Computed values

formula, space group, expt., theory, B0 [GPa]
C, "Fd-3m, no. 227", "bulk modulus = 443 GPa (diamond, 298 K)", WC, 436
InAl4P2As3, R3m, -, GGA-PBEsol, 73
InAl₃BP₅, "Cm, no. 8", -, SevenNet-0 (machine-learned potential), 89
Nb2ZrTiO8, I4/mmm, -, MACE-MPA-0 (machine-learned potential), 254